Ga5Al3TeSe7 [P3m1] (-0.75% biaxial strain in the (0001) plane) was studied in HSE06+D3(BJ) (remark: without LO-TO splitting), where its top optical phonon equals 476 cm⁻¹.

SrZnSi [P6₃/mmc] was studied in BEEF-vdW, where its energy of formation equals -0.44 eV per atom.

MgCdSeTe [R3m] (at 4 GPa) was studied in MS0, where its volume equals 28.3 Å³ per atom.

La₆SbPSe₄ [C2/m] was studied in GGA-PBEsol (remark: without LO-TO splitting), where its top optical phonon equals 241 cm⁻¹.

Hf₂Ti₂CN [Cmmm] was studied in PET-OMAD-S (machine-learned potential), where its energy of formation equals -1.07 eV per atom.

ZnHg₆Te₇ [R3m] was studied in GGA-PBEsol, where its elastic constant C44 equals 13.14 GPa, its Poisson's ratio (Hill average) equals 0.345, its longitudinal speed of sound in a polycrystal equals 2.858 km/s, its transverse speed of sound in a polycrystal equals 1.390 km/s and its elastic Debye temperature equals 144.2 K.

Within GGA-PBEsol, Ti₄C₅ [I4/m] (on the lattice of Ti4N5) is found to have a density of states within about 0.2 eV of the Fermi level of 0.361 states/eV per atom.

Within r2SCAN meta-GGA, InGaAlN3 [P63mc] is found to have an energy of formation of -0.69 eV per atom.